{"formula": "Sc4AsS3", "sg": "I4/mmm, tetragonal", "xc": "phonons alone in r²SCAN, at 300 K", "electron λ_mfp (300 K, r2SCAN) [nm]": 4.5}
{"formula": "Hg3O", "sg": "P3121, trigonal", "xc": "HSE06 with spin-orbit coupling", "HSE06 overall share of conduction-band-edge spins along a single axis [%]": 88, "valley splitting at the valence band maximum (HSE06) [meV]": 21, "Eg^dir − Eg (HSE06+SOC) [eV]": 0.73}